* gaseous AlMe2(CH2Ph), name: (benzyl)dimethylaluminium: binary-encounter-Bethe (BEB) theory on G0W0 levels//ωB97X-D3(BJ) (remark: not checked against measurements) total electron-impact ionization cross section Q$_{ion}$(10 eV) 0.522 Å², total electron-impact ionization cross section Q$_{ion}$(12 eV) 1.77 Å², total electron-impact ionization cross section Q$_{ion}$(15 eV) 4.88 Å², total electron-impact ionization cross section Q$_{ion}$(20 eV) 11.1 Å², total electron-impact ionization cross section Q$_{ion}$(30 eV) 19.7 Å², total electron-impact ionization cross section Q$_{ion}$(50 eV) 26.1 Å²
* gaseous PtMe2, name: dimethylplatinum: binary-encounter-Bethe (BEB) theory on G0W0 levels//ωB97X-D3(BJ) (remark: not checked against measurements) total electron-impact ionization cross section Q$_{ion}$(10 eV) 0.627 Å², total electron-impact ionization cross section Q$_{ion}$(12 eV) 1.67 Å², total electron-impact ionization cross section Q$_{ion}$(15 eV) 3.61 Å², total electron-impact ionization cross section Q$_{ion}$(20 eV) 7.01 Å², total electron-impact ionization cross section Q$_{ion}$(30 eV) 11.3 Å², total electron-impact ionization cross section Q$_{ion}$(50 eV) 14.5 Å²
* gaseous Al2Me6, name: trimethylaluminium dimer: binary-encounter-Bethe (BEB) theory on G0W0 levels//ωB97X-D3(BJ) (remark: not checked against measurements) total electron-impact ionization cross section Q$_{ion}$(10 eV) 0.0179 Å², total electron-impact ionization cross section Q$_{ion}$(12 eV) 1.02 Å², total electron-impact ionization cross section Q$_{ion}$(15 eV) 3.83 Å², total electron-impact ionization cross section Q$_{ion}$(20 eV) 10.3 Å², total electron-impact ionization cross section Q$_{ion}$(30 eV) 19.0 Å², total electron-impact ionization cross section Q$_{ion}$(50 eV) 25.2 Å²
* gaseous MnCl(CO)5, name: pentacarbonylchloromanganese: binary-encounter-Bethe (BEB) theory on G0W0 levels//ωB97X-D3(BJ) (remark: not checked against measurements) total electron-impact ionization cross section Q$_{ion}$(10 eV) 0.227 Å², total electron-impact ionization cross section Q$_{ion}$(12 eV) 1.06 Å², total electron-impact ionization cross section Q$_{ion}$(15 eV) 2.46 Å², total electron-impact ionization cross section Q$_{ion}$(20 eV) 5.91 Å², total electron-impact ionization cross section Q$_{ion}$(30 eV) 12.6 Å², total electron-impact ionization cross section Q$_{ion}$(50 eV) 19.1 Å²
* gaseous GeMe3(tBu), name: (tert-butyl)trimethylgermane: binary-encounter-Bethe (BEB) theory on G0W0 levels//ωB97X-D3(BJ) (remark: not checked against measurements) total electron-impact ionization cross section Q$_{ion}$(10 eV) 0.110 Å², total electron-impact ionization cross section Q$_{ion}$(12 eV) 0.904 Å², total electron-impact ionization cross section Q$_{ion}$(15 eV) 3.41 Å², total electron-impact ionization cross section Q$_{ion}$(20 eV) 9.57 Å², total electron-impact ionization cross section Q$_{ion}$(30 eV) 18.1 Å², total electron-impact ionization cross section Q$_{ion}$(50 eV) 24.5 Å²
* gaseous LaHCl2, name: dichlorohydridolanthanum: binary-encounter-Bethe (BEB) theory on G0W0 levels//ωB97X-D3(BJ) (remark: not checked against measurements) total electron-impact ionization cross section Q$_{ion}$(10 eV) 0.0962 Å², total electron-impact ionization cross section Q$_{ion}$(12 eV) 0.794 Å², total electron-impact ionization cross section Q$_{ion}$(15 eV) 3.35 Å², total electron-impact ionization cross section Q$_{ion}$(20 eV) 6.67 Å², total electron-impact ionization cross section Q$_{ion}$(30 eV) 10.5 Å², total electron-impact ionization cross section Q$_{ion}$(50 eV) 13.3 Å²
* gaseous GaMe2(SiCl3), name: dimethyl(trichlorosilyl)gallium: binary-encounter-Bethe (BEB) theory on G0W0 levels//ωB97X-D3(BJ) (remark: not checked against measurements) total electron-impact ionization cross section Q$_{ion}$(10 eV) 0.0649 Å², total electron-impact ionization cross section Q$_{ion}$(12 eV) 0.628 Å², total electron-impact ionization cross section Q$_{ion}$(15 eV) 3.23 Å², total electron-impact ionization cross section Q$_{ion}$(20 eV) 8.88 Å², total electron-impact ionization cross section Q$_{ion}$(30 eV) 16.3 Å², total electron-impact ionization cross section Q$_{ion}$(50 eV) 21.9 Å²
* gaseous GeH(GeH3), name: (germyl)hydridogermanium: binary-encounter-Bethe (BEB) theory on G0W0 levels//ωB97X-D3(BJ) (remark: not checked against measurements) total electron-impact ionization cross section Q$_{ion}$(10 eV) 0.361 Å², total electron-impact ionization cross section Q$_{ion}$(12 eV) 1.18 Å², total electron-impact ionization cross section Q$_{ion}$(15 eV) 3.08 Å², total electron-impact ionization cross section Q$_{ion}$(20 eV) 5.68 Å², total electron-impact ionization cross section Q$_{ion}$(30 eV) 8.64 Å², total electron-impact ionization cross section Q$_{ion}$(50 eV) 9.98 Å²
* gaseous TiCl2(OH), name: dichloro(hydroxo)titanium: binary-encounter-Bethe (BEB) theory on G0W0 levels//ωB97X-D3(BJ) (remark: not checked against measurements) total electron-impact ionization cross section Q$_{ion}$(10 eV) 0.0339 Å², total electron-impact ionization cross section Q$_{ion}$(12 eV) 0.152 Å², total electron-impact ionization cross section Q$_{ion}$(15 eV) 1.89 Å², total electron-impact ionization cross section Q$_{ion}$(20 eV) 4.87 Å², total electron-impact ionization cross section Q$_{ion}$(30 eV) 8.73 Å², total electron-impact ionization cross section Q$_{ion}$(50 eV) 11.8 Å²
* gaseous GaMe2(SiH3), name: dimethyl(silyl)gallium: binary-encounter-Bethe (BEB) theory on G0W0 levels//ωB97X-D3(BJ) (remark: not checked against measurements) total electron-impact ionization cross section Q$_{ion}$(10 eV) 0.129 Å², total electron-impact ionization cross section Q$_{ion}$(12 eV) 0.746 Å², total electron-impact ionization cross section Q$_{ion}$(15 eV) 2.57 Å², total electron-impact ionization cross section Q$_{ion}$(20 eV) 6.23 Å², total electron-impact ionization cross section Q$_{ion}$(30 eV) 11.0 Å², total electron-impact ionization cross section Q$_{ion}$(50 eV) 14.3 Å²
* gaseous As(tBu), name: (tert-butyl)arsenic: binary-encounter-Bethe (BEB) theory on G0W0 levels//ωB97X-D3(BJ) (remark: not checked against measurements) total electron-impact ionization cross section Q$_{ion}$(10 eV) 0.446 Å², total electron-impact ionization cross section Q$_{ion}$(12 eV) 1.32 Å², total electron-impact ionization cross section Q$_{ion}$(15 eV) 3.14 Å², total electron-impact ionization cross section Q$_{ion}$(20 eV) 6.91 Å², total electron-impact ionization cross section Q$_{ion}$(30 eV) 12.1 Å², total electron-impact ionization cross section Q$_{ion}$(50 eV) 15.7 Å²
* gaseous HfCl2(NMe2)2, name: dichlorobis(dimethylamido)hafnium: binary-encounter-Bethe (BEB) theory on G0W0 levels//ωB97X-D3(BJ) (remark: not checked against measurements) total electron-impact ionization cross section Q$_{ion}$(10 eV) 0.304 Å², total electron-impact ionization cross section Q$_{ion}$(12 eV) 1.15 Å², total electron-impact ionization cross section Q$_{ion}$(15 eV) 4.41 Å², total electron-impact ionization cross section Q$_{ion}$(20 eV) 10.8 Å², total electron-impact ionization cross section Q$_{ion}$(30 eV) 19.8 Å², total electron-impact ionization cross section Q$_{ion}$(50 eV) 26.9 Å²
* gaseous ZnEt(OEt), name: ethoxo(ethyl)zinc: binary-encounter-Bethe (BEB) theory on G0W0 levels//ωB97X-D3(BJ) (remark: not checked against measurements) total electron-impact ionization cross section Q$_{ion}$(10 eV) 0.0709 Å², total electron-impact ionization cross section Q$_{ion}$(12 eV) 0.626 Å², total electron-impact ionization cross section Q$_{ion}$(15 eV) 2.09 Å², total electron-impact ionization cross section Q$_{ion}$(20 eV) 5.52 Å², total electron-impact ionization cross section Q$_{ion}$(30 eV) 10.7 Å², total electron-impact ionization cross section Q$_{ion}$(50 eV) 15.3 Å²
* gaseous VI3, name: vanadium triiodide: binary-encounter-Bethe (BEB) theory on Hartree-Fock orbitals with an ωB97M-V threshold (remark: not checked against measurements; its ionization threshold is unsure) total electron-impact ionization cross section Q$_{ion}$(10 eV) 0.0765 Å²
* gaseous SiMeCl, name: chloro(methyl)silicon: binary-encounter-Bethe (BEB) theory on G0W0 levels//ωB97X-D3(BJ) (remark: not checked against measurements) total electron-impact ionization cross section Q$_{ion}$(10 eV) 0.195 Å², total electron-impact ionization cross section Q$_{ion}$(12 eV) 0.645 Å², total electron-impact ionization cross section Q$_{ion}$(15 eV) 2.00 Å², total electron-impact ionization cross section Q$_{ion}$(20 eV) 4.61 Å², total electron-impact ionization cross section Q$_{ion}$(30 eV) 7.91 Å², total electron-impact ionization cross section Q$_{ion}$(50 eV) 10.2 Å²
* gaseous Rh(OMe)3, name: trimethoxorhodium: binary-encounter-Bethe (BEB) theory on G0W0 levels//ωB97X-D3(BJ) (remark: not checked against measurements) total electron-impact ionization cross section Q$_{ion}$(10 eV) 0.331 Å², total electron-impact ionization cross section Q$_{ion}$(12 eV) 1.20 Å², total electron-impact ionization cross section Q$_{ion}$(15 eV) 3.19 Å², total electron-impact ionization cross section Q$_{ion}$(20 eV) 7.49 Å², total electron-impact ionization cross section Q$_{ion}$(30 eV) 13.8 Å², total electron-impact ionization cross section Q$_{ion}$(50 eV) 19.4 Å²